- GaAlSbAs (R3m), (11-20) surface, 8.3 Å film: PBEsol electron affinity 4.2 eV
- CuGaSSe (P3m1, no. 156): PBE formation energy -0.4 eV per atom